First-principles data

compound, case, method, remark, "C 1s core ionization energy (relative to the vacuum level of the surface with no adsorbate, calibrated using one experimental peak) [eV]"
α-cristobalite SiO2(101) with 4.9 Q³ silanols/nm², "C atom (in C5CrO5; bonded to O and Cr; C-O 1.15 Å, C-Cr 1.83 Å) of the adsorbed product of the step Cr(CO)6 → Cr(CO)5* + CO, adsorbed at an areal density of 0.61/nm²", PBEsol ΔSCF on r²SCAN+rVV10 geometries, "its lab check passed, but had no case like this; the product may have lower forms; less sure, as electrons probably drifted into a level that the hole pulls down", 291.98
non-crystalline HfO2 carrying 6.7 fluorine atoms per nm² of surface, "C atom (bonded to 3 F and C; one of 2 alike) of intact adsorbed hexafluoroacetylacetone (enol), adsorbed at an areal density of 0.84/nm²", PBEsol ΔSCF on r²SCAN+rVV10 geometries, "its lab check passed, but had no case like this; one small patch, and a learned potential made the glass; the surface is metastable, as it has a lower form; a bond of the surface opens", 297.35